Simulation summary

Crystal & Space group & Case & Method & Result \\
\hline
NdCr4Al8 & I4/mmm & (110) surface, ending in half a plane of Cr over 2 Al & DFT-r2SCAN & WF 4.3 eV \\
orthorhombic SrLaPt2 & Amm2, #38 & (1 0 0)-oriented surface, outermost layer a half layer of SrPt, subsurface LaPt & DFT-r2SCAN & mean of the two principal surface stresses (tension positive) 0.9 N/m \\
K2NaMnO4 & Fddd & (101) surface, ending in K over Na & r2SCAN+U & Mn magnetic moment (topmost sites, within atomic spheres) 1.53 μ_B \\
orthorhombic YF3 & Pnma, #62 & (0 0 1)-oriented surface, outermost layer 2 F, subsurface F & DFT-r2SCAN & occupied surface-state energy referenced to the valence band top 0.54 eV; E_CBM − ESS (lowest unoccupied surface state) 0.75 eV; mean of the two principal surface stresses (tension positive) 0.9 N/m \\